formula & space group & theory & density-of-states mass of conduction electrons [mₑ] & conduction band effective density of states N$_c$ at 300 K [cm⁻³] & energy separation to the next conduction band [eV] & effective mass of holes [mₑ] & density-of-states mass m$_d$* for holes [mₑ] & effective density of states in the valence band at 300 K [cm⁻³] \\
\hline
cesium silver selenide CsAgSe & Cmcm & r²SCAN+rVV10 & 0.54 & 1e+19 & 0.09 & 1.3 & 3.1 & 1.4e+20 \\